Within r2SCAN, lithium hexafluoroiridate(IV) (P-31m) is found to have a heat of formation of -2.4 eV/atom.